Calculated properties

ordered ZnSe$_{0.5}$Te$_{0.5}$ [R3m] by PBE+D3 => mean atomic volume 25 Å³/atom
AgGaSeTe [R3m] by rev-vdW-DF2 => theoretical band gap 0.0 eV